Calculated properties

Crystal & System & Method & Remark & Closest H···Ti contact, H of the molecule to Ti of the surface [Å] & Height of the precursor's Ru relative to the undisturbed layer's topmost non-H atom [Å] & net molecular charge in the adsorbed state (Bader partitioning) [e] \\
\hline
clean TiN(100) surface & bis(cyclopentadienyl)ruthenium adsorbed on a full inhibitor layer of bis(dimethylamino)dimethylsilane (bound by SiMe2(NMe2)2 → SiC4H12N* + C2H6N*; 1.1 per nm²), 1.78 nm² surface unit cell & r2SCAN+rVV10 & its electronic state is in doubt & 3.29 & 2.8 & -0.01 \\